Formula; Space group; System; experimental value; Theory; Remark; Result
In3Ge2; R-3m; -; -; rev-vdW-DF2; -; near-Fermi-level density of states (DOS, window half-width ≈ 0.2 eV) 0.488 states/eV per atom
TaTiCN; R3m; -; -; PBE; -; "near-Fermi-level density of states (DOS, window half-width ≈ 0.2 eV) 0.327 states/eV per atom; ⟨v_F⟩ 6.776 10⁵ m/s"
FeNiGe2O6; R-3; -; -; LDA; not the ground state; "near-Fermi-level density of states (DOS, window half-width ≈ 0.2 eV) 1.047 states/eV per atom; spin polarisation of the electronic states near the Fermi level -18.13 %; maximum local spin moment 3.389 μB"
Ag4SbAs; P4mm; +3% uniaxial strain along [100], other dimensions held; -; PBEsol; -; near-Fermi-level density of states (DOS, window half-width ≈ 0.2 eV) 0.431 states/eV per atom
IrPtO4; Cmmm; -; -; WC; -; near-Fermi-level density of states (DOS, window half-width ≈ 0.2 eV) 0.657 states/eV per atom
MnOsSn; P6_3/mmc; -; -; LDA; -; "near-Fermi-level density of states (DOS, window half-width ≈ 0.2 eV) 0.810 states/eV per atom; spin polarisation of the electronic states near the Fermi level 21.82 %; maximum local spin moment 2.802 μB"
Mn2CoNiGe2; P-6m2; biaxial ε_∥ = -1.5%, (0001) plane; -; LDA; -; "near-Fermi-level density of states (DOS, window half-width ≈ 0.2 eV) 0.829 states/eV per atom; spin polarisation of the electronic states near the Fermi level -16.27 %; maximum local spin moment 2.171 μB; energy relative to the unstrained structure 7.852 meV/atom; mean in-plane normal stress in the tension-positive convention -7.340 GPa"
VTaO4; Cmmm; -; -; PBEsol; -; "near-Fermi-level density of states (DOS, window half-width ≈ 0.2 eV) 0.551 states/eV per atom; spin polarisation of the electronic states near the Fermi level 88.42 %; maximum local spin moment 1.672 μB"
FeCl2; P4_2/mnm; -; FeCl2 (hexagonal, R-3m): ordered moment = 4.4 μB (for Fe, neutron diffraction); AM05; not the ground state; "near-Fermi-level density of states (DOS, window half-width ≈ 0.2 eV) 1.163 states/eV per atom; spin polarisation of the electronic states near the Fermi level -100 %; maximum local spin moment 3.563 μB"
IrO2; P4_2/mnm; biaxial ε_∥ = -2.25%, (001) plane; -; LAK; -; near-Fermi-level density of states (DOS, window half-width ≈ 0.2 eV) 0.451 states/eV per atom
Ti2Te3S; -; 2D slab, biaxial strain ε_∥ = +3%; -; WC; doubtful; near-Fermi-level density of states (DOS, window half-width ≈ 0.2 eV) 0.479 states/eV per atom
PdVGeSi; Pm; -; -; RPBE; -; near-Fermi-level density of states (DOS, window half-width ≈ 0.2 eV) 0.557 states/eV per atom
alpha′-CoFe; -; -; ordered moment = 2.9 μB (for Fe); LDA; -; "near-Fermi-level density of states (DOS, window half-width ≈ 0.2 eV) 0.835 states/eV per atom; ⟨v_F⟩ 3.083 10⁵ m/s; spin polarisation of the electronic states near the Fermi level -68.46 %; maximum local spin moment 2.565 μB"
AuCuSn2; Imm2; -; -; optB88-vdW; -; near-Fermi-level density of states (DOS, window half-width ≈ 0.2 eV) 0.346 states/eV per atom
Tl; P6_3/mmc; -; -; r²SCAN; -; near-Fermi-level density of states (DOS, window half-width ≈ 0.2 eV) 0.409 states/eV per atom
Ta; Im-3m; biaxial ε_∥ = +1.5%, (001) plane; -; SCAN; -; "near-Fermi-level density of states (DOS, window half-width ≈ 0.2 eV) 1.323 states/eV per atom; ⟨v_F⟩ 6.112 10⁵ m/s"
TiPt2NiSi4; Pm; biaxial ε_∥ = -1%, (010) plane; -; PBE; -; "near-Fermi-level density of states (DOS, window half-width ≈ 0.2 eV) 0.559 states/eV per atom; energy relative to the unstrained structure 1.623 meV/atom; mean in-plane normal stress in the tension-positive convention -1.904 GPa"
VPtSe2Te2; P2/m; -; -; LDA; -; "near-Fermi-level density of states (DOS, window half-width ≈ 0.2 eV) 0.520 states/eV per atom; spin polarisation of the electronic states near the Fermi level 41.16 %; maximum local spin moment 1.197 μB"
CuZn3O4; Cm; -; -; vdW-DF2; -; near-Fermi-level density of states (DOS, window half-width ≈ 0.2 eV) 0.607 states/eV per atom
Ag; R-3m; pressure: 8 GPa; -; PBEsol; -; "near-Fermi-level density of states (DOS, window half-width ≈ 0.2 eV) 0.264 states/eV per atom; ⟨v_F⟩ 13.14 10⁵ m/s"
Ga5AsSb4; R3m; +2% biaxial strain in the (10-10) plane; -; PBEsol; -; "near-Fermi-level density of states (DOS, window half-width ≈ 0.2 eV) 0.028 states/eV per atom; energy relative to the unstrained structure 6.919 meV/atom; mean in-plane normal stress in the tension-positive convention 2.078 GPa"
Au3In4Sn; P4mm; fixed Cu3In4Sn cell; -; PBE+D3(BJ); doubtful; near-Fermi-level density of states (DOS, window half-width ≈ 0.2 eV) 0.381 states/eV per atom
MoReTe4; P-6m2; -; -; WC; -; "near-Fermi-level density of states (DOS, window half-width ≈ 0.2 eV) 0.602 states/eV per atom; spin polarisation of the electronic states near the Fermi level 19.55 %; maximum local spin moment 0.352 μB"
Ag3Pd3Sn2; Pm; fixed Ag3Cu3Sn2 cell; -; PBEsol; -; near-Fermi-level density of states (DOS, window half-width ≈ 0.2 eV) 0.338 states/eV per atom